Calculated properties

When the reaction O-Sb(NMe2)2* + H → O-Sb(NMe2)(NMeCH2)* + H2 (hydrogen abstraction by a radical; following O-H* + Sb(NMe2)3 → O-Sb(NMe2)2* + HNMe2; the grafted Sb is bonded to one O of the surface) on α-cristobalite SiO2(101) with 4.9 single silanols per nm² (1.63 nm² cell) is calculated with rev-vdW-DF2//r2SCAN+rVV10 (remark: not checked against measurements), the barrier height referenced to the adsorbed state is -0.04 eV, the saddle-point energy relative to the separated reactants is -0.17 eV, the reverse barrier relative to an intermediate state is 0.68 eV and the ΔE‡_overall, largest rise from any state to a subsequent one, desorption step included is 0.05 eV.